{"compound": "CsHIF7", "space_group": "#2", "system": "cesium-site thallium (Tl_Cs), 1 out of 4", "method": "DFT (LDA)", "remark": "doubtful: it includes the strain energy of another functional's geometry", "energy of substitution [eV]": 3.1}
{"compound": "SrSi7P10", "space_group": "#1", "system": "phosphorus-site selenium (Se_P) (site 3 of 10), 1 out of 20", "method": "hybrid DFT (HSE06)", "remark": "doubtful: it includes the strain energy of another functional's geometry", "energy of substitution [eV]": 0.8}
{"compound": "HfNb3C4", "space_group": "#65", "system": "niobium-site scandium (Sc_Nb) (site 1 of 2), 1 out of 12", "method": "DFT-PBEsol", "energy of substitution [eV]": -0.3}
{"compound": "In7GaP6Sb2", "space_group": "#8", "system": "indium-site aluminum (Al_In) (site 4 of 5), 1 out of 14", "method": "DFT-PBEsol", "energy of substitution [eV]": -0.5}
{"compound": "L10 VIr", "system": "iridium-site tin (Sn_Ir), 1 out of 16", "method": "PET-OMat-S (machine-learned potential)", "energy of substitution [eV]": 0.9}
{"compound": "ordered Sn0.0625Ge0.75Si0.1875", "space_group": "#6", "system": "germanium-site phosphorus (P_Ge) (site 9 of 12), 1 out of 24", "method": "DFT (LDA)", "remark": "doubtful: it includes the strain energy of another functional's geometry", "energy of substitution [eV]": 0.3}
{"compound": "RbAuZnS2", "space_group": "#12", "system": "sulfur-site bromine (Br_S), 1 out of 12", "method": "DFT-PBEsol", "energy of substitution [eV]": 1.3}
{"compound": "orthorhombic PtSi", "space_group": "Pnma", "system": "Re substituting for Pt, 1 in 16", "method": "PET-OMat-S (machine-learned potential)", "energy of substitution [eV]": 0.8}
{"compound": "KLaO2", "space_group": "#194", "system": "potassium-site gold (Au_K), 1 out of 8", "method": "hybrid DFT (HSE06)", "remark": "doubtful: it includes the strain energy of another functional's geometry", "energy of substitution [eV]": 2.6}
{"compound": "TaW3S2Se6", "space_group": "#6", "system": "selenium-site antimony (Sb_Se) (site 5 of 6), 1 out of 12", "method": "DFT (LDA)", "remark": "doubtful: it includes the strain energy of another functional's geometry", "energy of substitution [eV]": 2.0}
{"compound": "Ba4La3YTe8", "space_group": "R-3m", "system": "Sr substituting for Ba (site 1 of 2), 1 in 8", "method": "mBEEF", "remark": "doubtful: it includes the strain energy of another functional's geometry", "energy of substitution [eV]": 0.4}
{"compound": "MgNb4O10", "space_group": "P1", "system": "Zr substituting for Nb (site 4 of 4), 1 in 8", "method": "PET-OMAD-S (machine-learned potential)", "energy of substitution [eV]": -2.3}
{"compound": "orthorhombic AgCNS", "system": "sulfur-site tin (Sn_S), 1 out of 8", "method": "DFT (LDA)", "remark": "doubtful: it includes the strain energy of another functional's geometry", "energy of substitution [eV]": 2.1}
{"compound": "FePtPdCu", "space_group": "#119", "system": "palladium-site silver (Ag_Pd), 1 out of 8", "method": "r²SCAN+rVV10", "remark": "doubtful: it includes the strain energy of another functional's geometry", "energy of substitution [eV]": 1.0}
{"compound": "YbMgSn", "space_group": "#157", "system": "tin-site indium (In_Sn) (next to 3 Mg and 6 Yb), 1 out of 9", "method": "mBEEF", "energy of substitution [eV]": 0.8}
{"compound": "MnIr8", "space_group": "#139", "system": "iridium-site ruthenium (Ru_Ir) (next to 10 Ir and 2 Mn), 1 out of 24", "method": "PET-OMat-S (machine-learned potential)", "energy of substitution [eV]": 0.0}
{"compound": "L12 Ni3Al", "system": "aluminum-site niobium (Nb_Al), 1 out of 8", "method": "hybrid DFT (HSE06)", "energy of substitution [eV]": 0.9}
{"compound": "NaAsS2", "space_group": "#9", "system": "sulfur-site chlorine (Cl_S) (4-fold site), 1 out of 16", "method": "PET-OMat-S (machine-learned potential)", "energy of substitution [eV]": -0.3}
{"compound": "HfZrSeTe3", "space_group": "Cm", "system": "Sb substituting for Te (site 2 of 3), 1 in 18", "method": "r²SCAN+D3(BJ)-ATM", "remark": "doubtful: it includes the strain energy of another functional's geometry", "energy of substitution [eV]": 1.5}
{"compound": "Ba2TiTaO6", "space_group": "#225", "system": "tantalum-site hafnium (Hf_Ta), 1 out of 4", "method": "DFT (LDA)", "remark": "doubtful: it includes the strain energy of another functional's geometry", "energy of substitution [eV]": -1.9}
{"compound": "ScTe", "space_group": "#194", "system": "tellurium-site chlorine (Cl_Te) (site 2 of 2), 1 out of 16", "method": "hybrid DFT (HSE06)", "energy of substitution [eV]": 0.7}
{"compound": "ordered Si0.5Ge0.5", "space_group": "#5", "system": "germanium-site tin (Sn_Ge) (site 2 of 3), 1 out of 15", "method": "MACE-MPA-0 (machine-learned potential)", "energy of substitution [eV]": 0.4}
{"compound": "CdSnPAs", "space_group": "#1", "system": "phosphorus-site bismuth (Bi_P), 1 out of 10", "method": "hybrid DFT (HSE06)", "remark": "doubtful: it includes the strain energy of another functional's geometry", "energy of substitution [eV]": 0.7}
{"compound": "Ti4IrAu", "space_group": "#123", "system": "iridium-site copper (Cu_Ir), 1 out of 4", "method": "DFT-PBEsol", "energy of substitution [eV]": 1.7}